First-principles data

We ran rev-vdW-DF2 on the reaction C2H2* → 2 CH* on Rh(111) precovered with 3.0 CHC per nm² (1.01 nm² cell) (remark: this method missed its lab check on clean surfaces' barriers; any barrier to entering the layer is left out) and found that its saddle-point energy with respect to the gaseous reactant is -1.78 eV. We ran rev-vdW-DF2 on the reaction Ru(Me-amd)2(CO)2* → Ru(CH3NC(CH3)NCH2)(Me-amd)(CO)2* + H* on Ru(0001) precovered with 10.1 H per nm² (1.59 nm² cell, Me-amd: N,N'-dimethylacetamidinate) (remark: this method missed its lab check on clean surfaces' barriers; the search may have missed a lower arrangement of the layer; any barrier to entering the layer is left out) and found that its saddle-point energy with respect to the gaseous reactant is -2.15 eV. We ran r²SCAN+rVV10//rev-vdW-DF2 on the reaction MoCp(CO)2(NO)* → Mo(CO)2(NO)* + (Cp)* on Mo(110) precovered with 11.4 H per nm² (periodic surface cell of 1.75 square nanometres) (remark: the same calculation in rev-vdW-DF2 missed its lab check on clean surfaces' barriers; DFT didn't follow the whole path) and found that its saddle-point energy with respect to the gaseous reactant is -1.36 eV. We ran RPBE//rev-vdW-DF2 on the reaction cyclo[CH(SiCl3)CHCHCHCH]* → cyclo[CH(SiCl2)CHCHCHCH]* + Cl* on Si-terminated C54-TiSi2(111) and found that its saddle-point energy with respect to the gaseous reactant is 1.33 eV. When bond scission in SiHBr3* yielding SiHBr2* + Br* on hexagonal MoSi2(10-11) terminated by Si atoms is calculated with RPBE//rev-vdW-DF2 (remark: the saddle is mainly another motion than the bond's breaking; further bonds break past the saddle), the saddle-point energy with respect to the gaseous reactant is 0.86 eV. We ran rev-vdW-DF2 on the reaction AlH3(N(CH3)3)* → AlH3* + N(CH3)3* on Ir(111) precovered with 11.6 F per nm² (1.03 nm² cell) (remark: this method missed its lab check on clean surfaces' barriers; only an estimate, as no saddle converged) and found that its saddle-point energy with respect to the gaseous reactant is -3.80 eV.